Computed values

Formula; Space group; Theory; Result
triclinic C5 Ca4 Co3; P1̄; DFT (r2SCAN); "mean Bader basin volume V_Bader of Ca 13.8 Å³; mean Bader basin volume V_Bader of Co 19.3 Å³; mean Bader basin volume V_Bader of C 15.2 Å³"
tetragonal Fe2 Sn3; P4̄c2; DFT (r2SCAN); "mean Bader basin volume V_Bader of Fe 14.3 Å³; mean Bader basin volume V_Bader of Sn 22.2 Å³"
orthorhombic La2 Pd3 Zn5; Ibam; DFT (r2SCAN); "mean Bader basin volume V_Bader of La 22.3 Å³; mean Bader basin volume V_Bader of Pd 22.6 Å³; mean Bader basin volume V_Bader of Zn 16.2 Å³"
orthorhombic Ga1 Sc1 Si1 Zn1; Pmmm; DFT (r2SCAN); "mean Bader basin volume V_Bader of Sc 10.7 Å³; mean Bader basin volume V_Bader of Zn 15.3 Å³; mean Bader basin volume V_Bader of Ga 17.6 Å³; mean Bader basin volume V_Bader of Si 20.4 Å³"